crystal; space group; theory; mean bond length between the Cd site and its 4 nearest neighbours [Å]
CsH3Cd2S2O10; C2/m, monoclinic; PBEsol; 2.262